First-principles data

With r2SCAN+rVV10, we obtain for the band of the Si-H stretch of SiH bonded to three C (one mode per cell) at the reacting site before the step H* + H* → H2(g) (at an atom of a step's edge and the lower terrace's nearest (C-H and Si-H); with very narrow terraces) on bilayer-stepped, H-terminated 4H-SiC(0001) (cell covering 2.6 square nanometres) a harmonic wavenumber of 2164 cm-1, an anharmonic wavenumber (Morse estimate) of 2085 cm-1 and a harmonic wavenumber with D in place of H of 1555 cm-1.